According to r2SCAN, a (100) slab of V$_{12}$Nb$_4$SiB$_9$ in No. 124 has a γ$_{surf}$ of 3.56 J m⁻².
According to HSE06, As$_{16}$O$_{41}$ in No. 5 has a calculated smallest valence-to-conduction band separation at the same k-point of 3.10 eV and a calculated band gap in the presence of spin-orbit coupling of 3.07 eV.
According to r2SCAN+U, ScFe$_{15}$O$_{24}$ in No. 148 has a compression modulus of 200 GPa.
At the the RPA on the spins' coupling (on r2SCAN+U's orbitals) level, KCuNiF6 in F-43m shows a FM stabilisation energy in the random-phase approximation (RPA) of -254 meV per magnetic atom and a RPA cation–anion–cation exchange constant of -42.3 meV.
At the r2SCAN level, Ti$_2$Hf$_2$ScAuBa$_6$O$_{18}$ in No. 71 shows a net magnetic moment μ of 0.00 μB per atom.
At the spin-polarised G0W0@r2SCAN (with PBEsol+U's spin-orbit coupling added) level, spinel manganese ferrite (start: r²SCAN) shows a r2SCAN+G0W0 band gap with SOC of 1.29 eV, a CBM exchange splitting Δ$_{ex}$ (G₀W₀/r²SCAN + SOC) of 2.10 eV and a r2SCAN+G0W0+SOC separation between the conduction band edge and the lowest unoccupied d state of 0.00 eV.
At the r2SCAN+rVV10 level, Ta$_2$AuCuSe$_5$ in No. 12 shows a cell volume per atom of 21.7 Å^3/atom.
According to r2SCAN, GaNbTi$_2$ in No. 225 has a net magnetic moment μ of 0.00 μB per atom.
According to HSE06, with r2SCAN's spin-orbit correction, magnesium indium selenide in No. 82 (light: 520, lifetime: 1, gap: HSE06, bands: semilocal) has a calculated band gap E$_g$ in the photovoltaic cell of 2.21 eV.
At the r2SCAN level, SrFe4Si2P2 in P4/nmm shows a formation energy from the elements of -0.54 eV atom⁻¹.
According to r2SCAN+rVV10, Sb$_3$S$_4$ in No. 62 has a crystal density of 4.56 g/cm3, an energy relative to competing phases of 38 meV per atom and an E$_{coh}$ of 3.22 eV atom⁻¹.
According to r2SCAN+U, Mn$_2$CoZnO$_4$ in No. 121 has an energy gain of the lowest magnetic state found (collinear or noncollinear) over the trial's own order of 6.1 meV per magnetic atom, a stabilisation energy of non-collinear magnetic order at fixed crystal structure of 6.3 meV per magnetic atom, a ∠(S$_i$, S$_j$) for the closest spins that are neither parallel nor antiparallel of 144 degrees, a noncollinear (NCL) energy gain ΔE vs. the lowest collinear (CL) state of 6.1 meV per magnetic atom, an energy gain of noncoplanar order over the lowest coplanar or collinear state of 0.0 meV per magnetic atom and a ΔE = E(FM) − E(lowest order, noncollinear included) of 130 meV per magnetic atom.
At the r2SCAN level, Ba5Sc2Ru2O13 in Cmcm shows a cell volume per atom of 14.2 Å^3/atom.
According to r2SCAN+rVV10, Ni$_4$HfAs$_4$ in No. 187 has a crystal density of 8.96 g/cm3, an energy relative to competing phases of 94 meV per atom, an E$_{coh}$ of 4.72 eV atom⁻¹ and a total density of states (TDOS) at E$_F$ of 0.48 per eV per atom.
According to r2SCAN, CuBS2 in Pmc21 has a G of 67 GPa and an E of 170 GPa.
At the r2SCAN+rVV10 level, AsTeF in No. 4 shows a crystal density of 5.33 g/cm3, an energy relative to competing phases of 23 meV per atom and an E$_{coh}$ of 3.15 eV atom⁻¹.